tetragonal rutile SnO₂, N_O, charge +3, spin 1, about C1 symmetry, nucleus: Sn with 6 O at 1.98 to 2.31 Å, 2.99 Å from the atom with the most spin; PBEsol on HSE06 geometries (remark: this charge is never the stable one; the isotropic part lacks core polarization); Fermi contact term of the ¹¹⁹Sn hyperfine interaction -132 MHz; ¹¹⁹Sn dipolar hyperfine coupling T (A∥ = a_iso + 2T) -10.5 MHz